compound  case  functional  zero-point correction to the activation barrier (from the adsorbed state) [eV]  zero-point correction to the transition-state energy (relative to the separated reactants) [eV]  zero-point correction to the adsorption energy before reaction [eV]  zero-point correction to the reaction energy (from the separated reactants to the separated products) [eV]
Si(111), with one H on each top Si atom  etch step (*Si)3SiH + HBr(g) → (*Si)3SiBr + H2(g) (HBr replacing H), 1.15 nm² cell  r2SCAN+rVV10  -0.02  0.00  0.02  -0.07